{"formula": "pyrochlore Lu₂Ti₂O₇", "sg": "Fd3̄m, No. 227", "case": "biaxial ε∥ = +1%, (001) plane", "xc": "DFT (PBEsol)", "volume [Å³/atom]": 11.4}
{"formula": "HfSnS2Se2", "sg": "Pm", "xc": "r2SCAN+rVV10", "volume [Å³/atom]": 24.6}
{"formula": "HfSnS4", "sg": "Cm", "xc": "rVV10", "volume [Å³/atom]": 23.4}
{"formula": "praseodymium cobalt copper boride (Pr₂Co₃CuB₄)", "sg": "C222, No. 21", "xc": "DFT (PBEsol)", "lattice constant a [Å]": 4.943, "lattice constant b [Å]": 9.927, "lattice constant c [Å]": 4.949, "density [g/cm³]": 7.733, "mean distance to the nearest neighbour [Å]": 2.151}
{"formula": "Mg₆SSe₂Te₃", "sg": "Pm, No. 6", "case": "biaxial ε∥ = -1.2%, (100) plane", "xc": "r2SCAN meta-GGA", "static dielectric constant": 7.1}
{"formula": "lithium tantalum ruthenium germanide (LiTaRuGe)", "sg": "F4̄3m, No. 216", "xc": "r2SCAN meta-GGA", "mean lattice thermal conductivity at 300 K [W/(m K)]": 21.56, "mean lattice thermal conductivity at 300 K with a single isotope of each element [W/(m K)]": 23.86}
{"formula": "CoAl2", "sg": "Fm-3m", "xc": "DFT-LDA", "bulk modulus [GPa]": 132}
{"formula": "KAuH2", "sg": "R-3m", "xc": "DFT-LDA", "remark": "doubtful: it relaxed to a cell whose proportions differ from the given one's by over 8%", "mean electron effective mass [m_e]": 0.35}
{"formula": "scandium gallium nitride (Sc₂GaN₃)", "sg": "P3̄m1, No. 164", "case": "biaxial ε∥ = +1%, (0001) plane", "xc": "r2SCAN meta-GGA", "energy relative to the unstrained cell [meV/atom]": 3.255, "mean in-plane stress, positive in tension [GPa]": 5.003}
{"formula": "YScSe₂O₆F₂", "sg": "Pm, No. 6", "xc": "SevenNet-0 (machine-learned potential)", "remark": "doubtful: the cell is unstable against strain in DFT", "shear modulus (Hill average) [GPa]": 22.77, "Young's modulus (Hill average) [GPa]": 60.97, "Poisson's ratio (Hill average)": 0.339, "longitudinal speed of sound in a polycrystal [km/s]": 5.034, "transverse speed of sound in a polycrystal [km/s]": 2.484, "elastic Debye temperature [K]": 329.7}
{"formula": "Sr-Zn-Al compound Sr₂Zn₃Al₅", "sg": "P4̄m2, No. 115", "xc": "r2SCAN meta-GGA", "density [g/cm³]": 3.999, "mean distance to the nearest neighbour [Å]": 2.749, "lattice constant a [Å]": 4.338, "lattice constant c [Å]": 11.17, "mean distance from the Zn site to its first shell of neighbours [Å]": 2.593}
{"formula": "nickel mercury fluoride (NiHgF₆)", "sg": "R3̄, No. 148", "xc": "DFT (PBEsol)", "elastic constant C33 [GPa]": 64.26, "elastic constant C44 [GPa]": 23.93, "Poisson's ratio (Hill average)": 0.303, "longitudinal speed of sound in a polycrystal [km/s]": 2.821, "transverse speed of sound in a polycrystal [km/s]": 1.499, "elastic Debye temperature [K]": 213.2}